[HSE06 on r²SCAN geometries] amorphous In-Ga-Zn oxide (In:Ga:Zn = 2:1:1), O atom (bonded to 3 In and 1 Zn; 2.63 Å from the defect) at an O vacancy (charge +2; the missing O was bonded to 3 In; nearest metals In at 2.2 Å, In at 2.5 Å, Ga at 2.7 Å, Zn at 2.7 Å and Zn at 2.8 Å) (remark: such values missed their lab check; a learned potential made the glass; includes a lasting rearrangement of the glass): C_Q(¹⁷O) = -3.35 MHz
[LAK + Boltzmann transport with a constant mean free path] MgPd5P in P4/mmm, r2SCAN structure (remark: the same calculation in r2SCAN missed its lab check; the mean Hall coefficient's sign depends on the scattering that is assumed): weak-field ordinary Hall coefficient at 295 K with the magnetic field along the a axis = 5.09 ×10⁻¹⁰ m³/C, low-field ordinary Hall coefficient RH at 295 K for B ∥ c = 0.009 ×10⁻¹⁰ m³/C, directionally averaged low-field Hall coefficient R0 at T = 295 K = 3.40 ×10⁻¹⁰ m³/C
[detailed balance with unit sticking on optB88-vdW//rev-vdW-DF2] atomic I on the mixed Al/Rh-terminated RhAl(110) surface (remark: the same calculation in rev-vdW-DF2 missed its lab check on binding energies): log10 of the thermal desorption rate constant k_des in s⁻¹ at 200 °C = -18.2, log10 of the thermal desorption rate constant k_des in s⁻¹ at 300 °C = -12.6, log10 of the thermal desorption rate constant k_des in s⁻¹ at 400 °C = -8.7
[HSE06 on r²SCAN geometries] amorphous phase of InGaZnO₄ (270 K/ps quench), Ga atom (bonded to 4 O at 1.80 to 1.91 Å), defect-free, quenched sample 2 (remark: such values missed their lab check; a learned potential made the glass): C_Q(⁷¹Ga) = 20.8 MHz
[ωB97M-V//ωB97X-D3(BJ)] the gas-phase dissociation Mo(CO)5(N2)⁺ → Mo(CO)5 + N2⁺ (remark: not checked against measurements; far from the other functionals): ΔE of dissociation at 0 K = 8.99 eV
[ωB97M-V with measured sublimation enthalpies] the reaction Ru(cod)(CO)3(g) + 8 O2(g) → Ru(s) + 8 CO2(g) + 3 CO(g) + 6 H2(g), cod: 1,5-cyclooctadiene (remark: this method missed its lab check): enthalpy of reaction at 298 K = -31.69 eV
[rev-vdW-DF2] ligand dissociation step *Al(N(CH₃)₂)3 → *Al(N(CH₃)₂)2 + *N(CH₃)₂ over the Al–Sc-terminated Al₃Sc (111) facet (remark: this method missed its lab check): Ea from the adsorbed reactant = 0.49 eV, transition-state level on the energy profile, with the gas-phase reactant as zero = -1.54 eV
[harmonic transition-state theory on optB88-vdW//rev-vdW-DF2] splitting of surface-bound CH₃C(O)₂CHC(CH₃)O into surface-bound acac and one O adatom on the (111) face of molybdenum, acac: acetylacetonate (remark: the same calculation in rev-vdW-DF2 missed its lab check on barriers): log₁₀ of the forward rate constant kf (s⁻¹) at 200 °C = 9.3, log₁₀ of the forward rate constant kf (s⁻¹) at 300 °C = 10.1, log₁₀ of the forward rate constant kf (s⁻¹) at 400 °C = 10.6, log10 of the backward rate constant in site⁻¹ s⁻¹ at 300 °C and unit coverages = 2.7
[RPBE + defect scattering theory] PdAl in P213, off-center N on Pd's site (remark: not checked against measurements; a host atom left its site as it relaxed): residual resistivity per atomic percent in the dilute limit = 58.1 μΩ cm per at.%
[HSE06 on r²SCAN geometries] BN in F-43m, in tension along [110], other stresses relaxed (remark: past the first instability in r2SCAN; on a coarse k-mesh that may miss the band edges): band gap at the r2SCAN maximum stress = 3.05 eV
[r²SCAN+rVV10] amorphous Si4O5N2, one N2 molecule, at one cell's bottleneck, in a ring of 6 Si, 1 N and 5 O atoms, centred 1.98 Å from the nearest atom of the undisturbed glass, closest contact N to O 2.49 Å (remark: not checked against measurements; a learned potential made the glass): bottleneck energy of the easiest permeation path through the glass, relative to the permeant in vacuum = 1.71 eV, diffusion barrier (highest point on the lowest-barrier path through the glass, relative to the lowest-energy site) = 1.99 eV, zero-point vibrational energy correction to the permeation barrier height = 0.07 eV
[r²SCAN ΔSCF] monoclinic HfO2 in P21/c, Y on Hf's site next to interstitial H, charge 0, atom: O with 1 H at 0.98 Å, 2 Hf at 2.14 to 2.24 Å, 1 Y at 2.27 Å and 1 O at 2.57 Å, 1.0 Å from the defect (remark: such values missed their lab check): ΔEB(O 1s) relative to the same site in the perfect lattice = 2.13 eV, O 1s XPS chemical shift vs. the mean of all oxygen sites in the defect-free crystal = 1.89 eV, O 1s initial-state CLS vs. the equivalent site in defect-free bulk = 1.37 eV, final-state term of the O 1s CLS (referenced to the equivalent site in the defect-free bulk) = 0.76 eV
[r2SCAN] polar orthorhombic (Pca21) Hf₀.₅Zr₀.₅O₂ with Mg on 3.12% of the cation sites and compensating vacancies on 1.56% of the O sites, (001) film at -2% biaxial strain, one quasi-random Zr16Hf15MgO63 cell, uniform polarization reversal with oxygen crossing the cation planes, through Pbcm (remark: the same calculation in r2SCAN+rVV10 missed its lab check; real films switch at far lower fields): ideal coercive field from the steepest point of the switching energy profile, forward = 17.9 MV/cm, Ec (intrinsic, max. path slope, backward) = 18.3 MV/cm
[r²SCAN+rVV10//rev-vdW-DF2] loss of one O atom from adsorbed CH₃C(O)N to the Cu(111) surface, leaving CH₃CN* and O* (remark: not checked against measurements): reaction energy for separately adsorbed reactants and products = 0.88 eV
[RPBE] fcc Rh, Ta_Rh defect (remark: the same calculation in PBEsol missed its lab check): elastic dipole P, with Pij = P δij (positive for expansion of the host) = 5.4 eV
[ωB97M-V//ωB97X-D3(BJ)] gas-phase Br-loss channel [SiHFBrI]⁺ → [SiHFI]⁺ + Br (remark: not checked against measurements): ΔE of dissociation at 0 K = 1.76 eV
[r2SCAN] low quartz (SiO₂), Siᵢ defect, charge +2, C1 symmetry, local vibrational mode: the highest of 3 found about its light atoms, mostly of atoms other than the defect's Si, in a phonon gap (remark: further local modes may be missing): fraction of the mode's kinetic energy on one O atom 1.61 Å from the defect Si atom = 0.33, kinetic energy fraction of the mode localized on an O atom near the defect = 0.20, fraction of the mode's kinetic energy on one O atom 2.00 Å from the defect Si atom = 0.10, kinetic energy distribution (KED) fraction for the Si atom in the defect = 0.06, kinetic energy fraction of the mode localized on a Si atom near the defect = 0.04
[r2SCAN] additional B atom in a-MoN, mean over cells, without zero-point energy (remark: not checked against measurements; a learned potential made the glass): solution energy at the most stable site (per atom, from α-rhombohedral B) = -0.74 eV
[harmonic transition-state theory on RPBE//rev-vdW-DF2] Al(N(CH₃)₂)I* → Al(N(CH₃)₂)* + I* on Al-terminated Al₃Ta(110): log₁₀ of the forward rate constant kf (s⁻¹) at 200 °C = 5.3, log₁₀ of the forward rate constant kf (s⁻¹) at 300 °C = 6.5, log₁₀ of the forward rate constant kf (s⁻¹) at 400 °C = 7.4, log10 of the backward rate constant in site⁻¹ s⁻¹ at 300 °C and unit coverages = 11.9
[r²SCAN+rVV10] H/Si(100)-(2×1) with H-Si-Si-H dimers, etch step (*Si)2(*SiH)SiF + HF(g) → (*Si)2SiF2 + *SiH2 (HF breaking the Si-Si dimer bond; biaxially strained by +2%), 1.23 nm² cell: outward dipole moment of the cell at the TS relative to the unreacted surface = 0.08 e Å, Hirshfeld charge on the reacting F atom at the transition state = -0.10 e, Hirshfeld charge on the reacting H atom at the transition state = 0.10 e, Δμz per cell (surface with adsorbed products − initial surface, z pointing out of the surface) = -0.01 e Å
[r2SCAN] a-InGaZnO (In:Ga:Zn = 3:2:1), O atom (bonded to 2 In, 1 Ga and 1 Zn; 2.60 Å from the defect) at an O vacancy (charge +2; the missing O was bonded to 2 In and 2 Ga; nearest metals In at 2.2 Å, Ga at 2.2 Å, Ga at 2.3 Å, In at 2.4 Å and In at 3.0 Å) (remark: such values missed their lab check; a learned potential made the glass; includes a lasting rearrangement of the glass): C_Q(¹⁷O) = -2.11 MHz, asymmetry parameter η of the electric field gradient tensor = 0.20
[r²SCAN-D4//ωB97X-D3(BJ)] ion-pair dissociation of gaseous SeO into Se⁺ and O⁻ by electron impact (remark: not checked against measurements): thermochemical threshold Eth(0 K) = 12.95 eV
[PBEsol] the (11-23) twin boundary in corundum Al2O3 (remark: not checked against measurements): σGB (grain boundary energy) = 1.480 J/m2
[r2SCAN] amorphous In-Ga-Zn oxide (In:Ga:Zn = 3:1:1), O atom (bonded to 2 In and 2 Zn at 2.00 to 2.21 Å), defect-free, quenched sample 2 (remark: such values missed their lab check; a learned potential made the glass; the sign means little, as η is near 1): C_Q(¹⁷O) = -2.13 MHz, asymmetry parameter η of the electric field gradient tensor = 0.91
[r²SCAN+rVV10] Ge-doped monoclinic Hf₀.₅Zr₀.₅O₂ (P21/c) with 6.25% of cation sites doped and uncompensated O vacancies on 3.12% of O sites, stress-free, one quasi-random Hf15Zr15Ge2O62 cell: Bader charge of Ge (average) = 1.37 e, Bader charge of Hf (average) = 2.72 e, Bader charge of Zr (average) = 2.68 e, Bader charge of O (average) = -1.35 e
[ωB97X-D3(BJ)] gaseous HfCp2F⁺, singlet, cation of: bis(cyclopentadienyl)fluorohafnium: Hirshfeld charge of the hafnium atom = 0.80 e, Hirshfeld fragment charge of each Cp = 0.23 e, Hirshfeld charge of the fluorine atom = -0.26 e
[HSE06 on r²SCAN+rVV10 geometries] layered hexagonal (held flat) Ga0.75Sc0.25N with Al on 25% of the cation sites, stress-free, one quasi-random Ga24Sc12Al12N48 cell (remark: not checked against measurements): energy above the wurtzite phase = 228.3 meV per formula unit
[r2SCAN] amorphous In-Ga-Zn oxide (In:Ga:Zn = 1:3:2), O atom (bonded to 1 In and 2 Ga; 2.45 Å from the defect) at an O vacancy (charge +2; the missing O was bonded to 2 In and 1 Ga; nearest metals Ga at 2.0 Å, Ga at 2.4 Å, In at 2.4 Å, In at 3.0 Å and Ga at 3.0 Å) (remark: such values missed their lab check; a learned potential made the glass; includes a lasting rearrangement of the glass): C_Q(¹⁷O) = 5.45 MHz, asymmetry parameter η of the electric field gradient tensor = 0.32
[detailed balance with unit sticking on r²SCAN+rVV10//rev-vdW-DF2] cyclo[C(CH2)CHCHCHCH] adsorbed on Pt(111) (remark: the same calculation in rev-vdW-DF2 missed its lab check on binding energies): log10 of the thermal desorption rate constant k_des in s⁻¹ at 200 °C = -22.8, log10 of the thermal desorption rate constant k_des in s⁻¹ at 300 °C = -15.5, log10 of the thermal desorption rate constant k_des in s⁻¹ at 400 °C = -10.4
[B2GP-PLYP-D3(BJ)//ωB97X-D3(BJ)] the gas-phase dissociative electron attachment e⁻ + SnF4(OMe2) → SnF4⁻ + Me2O (remark: not checked against measurements): thermochemical threshold Eth(0 K) = -1.52 eV
[r²SCAN-D4//ωB97X-D3(BJ)] cleavage of the SiCl₂I–Cl bond in gas-phase SiCl₃I (remark: not checked against measurements): bond strength (BDE, 0 K) = 4.40 eV
[harmonic transition-state theory on r²SCAN+rVV10//rev-vdW-DF2] SiClN(CH₃)₂* dissociation to SiN(CH₃)₂* + Cl* on the CoSi(100) surface exposing both Co and Si (remark: the same calculation in rev-vdW-DF2 missed its lab check on barriers; the saddle has no imaginary mode on a rigid slab; an earlier saddle may be higher; the slab's lower magnetic state isn't used): log₁₀ of the forward rate constant kf (s⁻¹) at 200 °C = 7.8, log₁₀ of the forward rate constant kf (s⁻¹) at 300 °C = 8.8, log₁₀ of the forward rate constant kf (s⁻¹) at 400 °C = 9.6